First-principles data

r²SCAN+rVV10 run on Si(100)-(2×1), with one H on each dimer atom, reaction Si-H* + SiH3(NSi2H6) → Si-SiH3* + disilazane (ligand exchange on a hydrogen-ended surface), 1.18 nm² cell finished: change in zero-point energy from the adsorbed initial state to the transition state = 0.05 eV, change in zero-point energy from the separated reactants to the transition state = 0.08 eV, ZPE(adsorbed pre-reaction complex) − ZPE(separated reactants) = 0.03 eV, ΔZPVE from isolated reactants to isolated products = 0.03 eV
r²SCAN+rVV10 run on hydroxylated monoclinic ZrO₂(1̄11) with 4.5 bridging OH nm⁻², reaction O-H* + MoOF4 → O-MoOF3* + HF, lateral cell area: 1.33 nm² (remark: not checked against measurements) finished: energy of the adsorbed products relative to the separated reactants = -3.18 eV
optB86b-vdW run on bilayer of WSSe (S-W-Se from the bottom) on WSSe (Se-W-S from the bottom) in AbA CbC stacking, site order: bottom to top, uppercase = anion (remark: not checked against measurements) finished: interlayer C-mode frequency (rigid-layer approximation) = 13.3 cm⁻¹, interlayer breathing mode of rigid layers = 25.3 cm⁻¹
B2GP-PLYP-D3(BJ)//ωB97X-D3(BJ) run on gas-phase dissociation Si(nPr)Cl3 → SiCl3 + nPr (remark: not checked against measurements) finished: bond cleavage energy at 0 K = 3.83 eV
r²SCAN with HSE06 band edges run on monoclinic HfO2 [P21/c], interstitial H, with the pure elements as reservoirs (remark: a lower state may be missing; not checked against measurements) finished: midgap formation energy = 0.32 eV, q minimizing the formation energy E_f(q) at EF = Eg/2 above the VBM = 1 e
HSE06 on r²SCAN+rVV10 geometries run on aluminum-doped HfO₂, antipolar orthorhombic phase (Pbca), 6.25% of cation sites doped, 1.56% of oxygen sites vacant as compensation, in-plane cell vectors of the polar phase's (111) plane scaled by +3% biaxial strain, own orientation of lowest energy, one special quasi-random Hf₃₀Al₂O₆₃ cell (remark: not checked against measurements) finished: theoretical VBM–CBM gap (counting any defect levels) = 5.61 eV
transition-state theory on HSE06-D3(BJ)//r²SCAN+rVV10 run on amorphous SiO2 with 4.1 OH per nm², tricarbonyl(1,3-cyclohexadiene)ruthenium adsorbed on a full inhibitor layer of trimethoxy(propyl)silane (bound by Si(nPr)(OMe)3 + H* → SiC5H13O2* + CH4O; 2.8 per nm²), less one molecule per cell,, 1.45 nm² cell (remark: not checked against measurements; one patch of a glass that a learned potential made; the slab has a lower form; with estimated vibrations) finished: Arrhenius parameter Ea of molecular desorption at 250 °C = 0.65 eV, log10 of the molecular desorption rate constant in s⁻¹ at 150 °C = 10.3, log10 of the molecular desorption rate constant in s⁻¹ at 250 °C = 11.8, log10 of the molecular desorption rate constant in s⁻¹ at 350 °C = 12.8
HSE06 hybrid DFT run on interstitial H near the interface of amorphous ZrO2 on amorphous Al2O3, 2.8 Å into the amorphous ZrO2 from interface 1, bonded to 1 O at charge +1, bonded to 2 Zr at charge -1 (remark: one site in one model; a metastable level; the H stays a proton, with its electrons on the stack's own atoms; this method missed its lab check) finished: (0/-1) charge transition level above the a-ZrO₂ VBM = 3.24 eV, separation between the amorphous ZrO₂ conduction-band edge and the 0/-1 trap level, EC − Et = 1.82 eV, (0/-1) charge transition level above the a-Al₂O₃ VBM = 3.28 eV, separation between the amorphous Al₂O₃ conduction-band edge and the 0/-1 trap level, EC − Et = 2.16 eV
HSE06 on r²SCAN geometries run on amorphous 1:3:6 indium-gallium-zinc oxide, Zn atom (neighbours O at 2.03, 2.04, 2.04 and 2.27 Å; nearest metal Zn at 2.89 Å; 2.03 Å from the defect) at an O vacancy (charge +1; the missing O was bonded to 1 Ga and 3 Zn; nearest metals Zn at 1.7 Å, Zn at 2.0 Å, Zn at 2.6 Å, Ga at 2.7 Å and Ga at 3.4 Å) (remark: not checked against measurements; a learned potential made the glass; the isotropic part lacks core polarization; this form is never the stable one in HSE06) finished: isotropic ⁶⁷Zn hyperfine coupling constant = 131 MHz, ⁶⁷Zn hyperfine principal value (smallest in magnitude) = 125 MHz, intermediate-magnitude ⁶⁷Zn A-tensor principal component = 127 MHz, ⁶⁷Zn hyperfine tensor eigenvalue of greatest magnitude = 142 MHz
RPBE//rev-vdW-DF2 run on dissociation of adsorbed SiF₂CH₃ into SiFCH₃* and F* on Si-terminated C54 TiSi₂(111) (remark: not checked against measurements) finished: reaction energy at infinite separation of the adsorbed species = 0.18 eV
HISS run on O vacancy near the interface of HfO₂/SiO₂ on the Si(110) substrate, in amorphous HfO₂, 0.9 Å from the first SiO₂/HfO₂ interface (interface 2), site coordinated by 3 Hf (remark: one site in one model; a lower structure may be missing; the same calculation in HSE06 missed its lab check) finished: effective U for charge state +1 = -0.20 eV
LAK with a full core hole on r²SCAN geometries run on amorphous form of InGaZnO₄, O atom (neighbours Ga at 1.90 Å (which has 4 O), Zn at 2.05 Å (4 O), In at 2.16 Å (5 O), In at 2.30 Å (6 O)), defect-free, melt-quenched sample 3, broadened by 1 eV, energy scale aligned to the experimental peak of ZnO (remark: such values missed their lab check; a learned potential made the glass) finished: oxygen K-edge XAS onset (0.25 Mb cross-section threshold) = 532.14 eV, E_centroid (O K-edge XAS, 528–548 eV) = 538.47 eV, O K-edge XAS peak position (1st of 4 peaks) = 534.1 eV, E_peak (O K-edge XAS, 2nd of 4 peaks) = 538.0 eV, E_peak (O K-edge absorption, peak 3 of 4) = 539.8 eV, O K-edge XAS peak position (4th of 4 peaks) = 545.5 eV